First-principles data

a-In–Ga–Zn–O with cation ratio In:Ga:Zn = 2:1:2, O atom (bonded to 1 In and 3 Zn at 1.87 to 2.17 Å), pristine structure from quench run 2 | r²SCAN with semicore states (remark: such values missed their lab check; a learned potential made the glass) | C_Q (e²qQ/h) of ¹⁷O: 1.76 MHz
amorphous InGaZnO4 of low density (5.53 g/cm³), O atom (bonded to 1 In, 1 Ga and 1 Zn at 1.85 to 2.10 Å), defect-free, quenched sample 3 | r2SCAN meta-GGA (remark: such values missed their lab check; a learned potential made the glass) | C_Q (e²qQ/h) of ¹⁷O: 5.53 MHz | η (EFG): 0.31
amorphous GaZnO_x (Ga/Zn = 2/1), O atom (of a hydroxyl; neighbours Ga at 1.95 Å (which has 5 O), Zn at 2.10 Å (4 O), Zn at 2.10 Å (5 O); H at 1.000 Å; 1.0 Å from the defect) at interstitial H (charge +1; as a hydroxyl; nearest metals Ga at 2.4 Å, Zn at 2.5 Å, Zn at 2.5 Å, Ga at 2.7 Å and Ga at 2.8 Å) | HSE06 on r²SCAN geometries (remark: such values missed their lab check; a learned potential made the glass) | C_Q (e²qQ/h) of ¹⁷O: -4.25 MHz | η (EFG): 0.68
amorphous In-Ga-Zn oxide (In:Ga:Zn = 1:2:1), O atom (bonded to 1 In, 1 Ga and 1 Zn; 2.91 Å from the defect) at an O vacancy holding two H (charge +2; as one H on metal and a hydroxyl; the missing O was bonded to 1 Ga and 3 Zn; nearest metals Zn at 1.8 Å, Zn at 1.9 Å, Zn at 2.1 Å, Ga at 2.4 Å and In at 3.4 Å) | LAK on r²SCAN geometries (remark: such values missed their lab check; a learned potential made the glass) | C_Q (e²qQ/h) of ¹⁷O: 4.47 MHz
amorphous InZnO_x (In/Zn = 1/3), O atom (bonded to 4 Zn; 2.74 Å from the defect) at an O vacancy holding one H (charge +1; as H on metal; the missing O was bonded to 2 In and 1 Zn; nearest metals Zn at 1.8 Å, In at 2.1 Å, Zn at 2.7 Å, In at 2.7 Å and Zn at 2.9 Å) | HSE06 on r²SCAN geometries (remark: such values missed their lab check; a learned potential made the glass; includes a lasting rearrangement of the glass) | C_Q (e²qQ/h) of ¹⁷O: 2.76 MHz
a-In–Ga–Zn–O with cation ratio In:Ga:Zn = 4:1:1, O atom (bonded to 3 In and 1 Ga at 2.11 to 2.19 Å), pristine structure from quench run 3 | r²SCAN with semicore states (remark: such values missed their lab check; a learned potential made the glass) | C_Q (e²qQ/h) of ¹⁷O: -2.33 MHz
amorphous In-Ga-Zn oxide (In:Ga:Zn = 1:1:2), O atom (bonded to 1 In, 1 Ga and 2 Zn; 3.79 Å from the defect) at an O vacancy (charge +2; the missing O was bonded to 2 In and 2 Zn; nearest metals Zn at 2.0 Å, In at 2.4 Å, In at 2.4 Å, Zn at 3.0 Å and Ga at 3.4 Å) | HSE06 on r²SCAN geometries (remark: such values missed their lab check; a learned potential made the glass; includes a lasting rearrangement of the glass; the sign means little, as η is near 1) | C_Q (e²qQ/h) of ¹⁷O: 3.79 MHz
a-In–Ga–Zn–O with cation ratio In:Ga:Zn = 2:1:1, O atom (bonded to 1 Ga and 3 Zn; 3.51 Å from the defect) at an O vacancy holding one H (charge +1; as H on metal; the missing O was bonded to 1 In, 1 Ga and 1 Zn; nearest metals Zn at 1.7 Å, In at 2.1 Å, Ga at 2.5 Å, Ga at 3.0 Å and Zn at 3.6 Å) | LAK on r²SCAN geometries (remark: such values missed their lab check; a learned potential made the glass; includes a lasting rearrangement of the glass) | C_Q (e²qQ/h) of ¹⁷O: 2.90 MHz
a-In–Ga–Zn–O with cation ratio In:Ga:Zn = 1:3:2, O atom (bonded to 2 Ga and 1 Zn; 3.16 Å from the defect) at an O vacancy holding one H (charge -1; as H on metal; the missing O was bonded to 1 In, 1 Ga and 2 Zn; nearest metals Zn at 1.4 Å, Ga at 1.6 Å, Zn at 2.3 Å, In at 2.4 Å and Ga at 3.4 Å) | HSE06 on r²SCAN geometries (remark: such values missed their lab check; a learned potential made the glass; it may ionize in a larger cell; metals trap two of the electrons, and in HSE06 such forms are almost never as stable as charge +1) | C_Q (e²qQ/h) of ¹⁷O: 4.63 MHz
a-In–Ga–Zn–O with cation ratio In:Ga:Zn = 1:4:1, O atom (bonded to 3 In; 2.80 Å from the defect) at interstitial H (charge +1; as a hydroxyl; nearest metals Ga at 2.4 Å, Ga at 2.5 Å, Ga at 2.6 Å, Ga at 2.6 Å and In at 2.7 Å) | HSE06 on r²SCAN geometries (remark: such values missed their lab check; a learned potential made the glass) | C_Q (e²qQ/h) of ¹⁷O: 6.48 MHz
amorphous InZnO_x (In/Zn = 1/1), O atom (bonded to 2 In and 1 Zn; 2.46 Å from the defect) at interstitial H (charge +1; as a hydroxyl; nearest metals Zn at 2.3 Å, Zn at 2.5 Å, In at 2.7 Å, Zn at 2.7 Å and In at 2.9 Å) | LAK on r²SCAN geometries (remark: such values missed their lab check; a learned potential made the glass; includes a lasting rearrangement of the glass) | C_Q (e²qQ/h) of ¹⁷O: 4.90 MHz
amorphous GaZnO_x (Ga/Zn = 1/5), O atom (neighbours Zn at 1.93 Å (which has 4 O), Zn at 1.94 Å (4 O), Zn at 1.96 Å (4 O), Zn at 2.06 Å (5 O); 3.55 Å from the defect) at an O vacancy (charge 0; the missing O was bonded to 4 Zn; nearest metals Zn at 1.5 Å, Zn at 1.6 Å, Zn at 2.3 Å, Zn at 2.4 Å and Zn at 3.6 Å) | HSE06 on r²SCAN geometries (remark: such values missed their lab check; a learned potential made the glass) | C_Q (e²qQ/h) of ¹⁷O: -2.15 MHz | η (EFG): 0.81